First-principles data

With r²SCAN, we obtain for a Ga atom (with a share of the trapped electrons; neighbours O at 1.88, 1.89, 2.12 and 2.14 Å; nearest metal In at 2.71 Å; 1.95 Å from the defect) at an O vacancy (charge 0; the missing O was bonded to 2 In and 2 Ga; nearest metals In at 1.9 Å, Ga at 1.9 Å, Ga at 2.4 Å, In at 2.4 Å and In at 3.6 Å) in non-crystalline In–Ga–Zn oxide with [In]:[Ga]:[Zn] = 2:3:1 (remark: a learned potential made the glass) an additional s electron count in the atom's sphere compared with its defect-free value of 0.08.
Calculations on a w-GaN(0001) capacitor (V(110) electrodes, shorted, V = 0) (8 cation planes, bcc V adopting the film's in-plane lattice, monodomain film) with r²SCAN+rVV10 (remark: not checked against measurements; an interface reacted) yield a strain normal to the interface at the film's mid-thickness, taking bulk with the same in-plane lattice as zero of 0.1 %.
Calculations on Ge at the fcc Cu Σ13 (320)[001] symmetric tilt boundary (solute concentration at the boundary of 1 atom/0.69 nm²) with r²SCAN (remark: this method missed its lab check) yield a solute binding energy at the most stable site relative to a substitutional site in bulk Cu, negative if bound of -0.26 eV.
With HSE06 on r²SCAN+rVV10 geometries, we obtain for polar orthorhombic (Pca21) Hf0.5Zr0.5O2 with Gd on 12.5% of the cation sites and compensating vacancies on 3.12% of the O sites (lattice-matched to the polar phase's (001) plane under 0% biaxial strain, own minimum-energy orientation, cation disorder from a single Hf14Zr14Gd4O62 SQS) (remark: not checked against measurements; 4f levels left out) a calculated band gap Eg (counting any defect levels) of 5.29 eV.
With r²SCAN, we obtain for B substituting for Si at the metastable form of the coincidence interface of C54 TiSi2(001) with N-terminated TiN(111) (1 solute per 1.38 nm², 7:19 surface-cell coincidence, twist 4.2°, TiN strain -3.1% and -3.6%, axes set so that a < b < c) (remark: not checked against measurements; an idealized interface, with no sites tried inside the TiN; the clean interface may be only metastable; the solute relaxes over 1 Å off that site) a solute binding energy at the most stable site relative to a substitutional site in bulk TiSi2, negative if bound of -1.69 eV.
With r²SCAN, we obtain for TiAl3 (No. 139) (D0₂₂, uniaxial tension along [001], other stresses relaxed) (remark: not checked against measurements; in r2SCAN an instability sets in before the peak) an engineering tensile strain at peak stress of 27.5 %.
With binary-encounter-Bethe (BEB) theory on Hartree-Fock orbitals with an ωB97M-V threshold, we obtain for gaseous GaMe3(OH2) (name: aquatrimethylgallium) (remark: this method missed its lab check) a maximum total electron-impact ionization cross section of 14.6 Å².
Calculations on a Zn atom (bonded to 4 O at 1.91 to 2.07 Å) in amorphous InGaZnO4 generated with a cooling rate of 3 K/ps (defect-free quenched configuration #6) with r²SCAN with semicore states (remark: such values missed their lab check; a learned potential made the glass) yield a C_Q (e²qQ/h) of ⁶⁷Zn of -25.3 MHz.
Calculations on the Cu(Ge) defect in Ge-I (at the measured lattice, charge -1, spin 1, about C3v symmetry, nucleus: Ge with 4 Ge at 2.44 to 2.45 Å, 3.96 Å from the atom with the most spin, mean of 3 alike) with r²SCAN on HSE06 geometries (remark: the ground state is unsure; probably depends on the cell's size; sensitive to the k-mesh; the isotropic part lacks core polarization) yield an isotropic component of the germanium-73 hyperfine tensor of -2.66 MHz and an anisotropic ⁷³Ge hyperfine coupling constant b (A∥ = a + 2b) of -0.58 MHz.
With HSE06, we obtain for the (La(Hf)–F(O)) defect complex in ordered Hf0.5Zr0.5O2 (No. 7) (ordered alloy, lowest-energy configuration for each charge state) (remark: the supercell may bias an open shell's anisotropy; not checked against measurements) a P_min (q = -1, EF at VBM), lowest principal value of the elastic dipole tensor Pij (P > 0 for expansion) of 15.1 eV, an intermediate principal value of the elastic dipole tensor (positive = expansive) for charge state -1, Fermi level at the VBM of 23.9 eV and a maximum principal elastic dipole, charge -1, EF − E_VBM = 0 (positive for expansion) of 27.9 eV.
Calculations on a 6-atom Bi cluster on bare rutile TiO2(110) (lowest form found, unreacted with the surface) with rev-vdW-DF2 (remark: the same calculation in r2SCAN+rVV10 missed its lab check; depends on the slab's thickness) yield a per-atom dissociation energy of the supported cluster into isolated adatoms of 1.39 eV, a detachment energy of one atom to an isolated adatom of 1.22 eV, an energy released per atom on forming the adsorbed cluster from free gas-phase atoms (positive if exothermic) of 2.49 eV, an energy to split into supported clusters of 4 and 2 atoms of 1.26 eV and an energy to split into supported clusters of 3 and 3 atoms of 0.78 eV.
With PBEsol on r²SCAN geometries, we obtain for calcium diffusion via vacancies in HfB2 (No. 191) (Hf-site substitutional–vacancy pair, vacancy also on the Hf site) (remark: not checked against measurements; may not be converged with the cell's size) a solute–vacancy binding energy (positive = attractive) of -0.39 eV.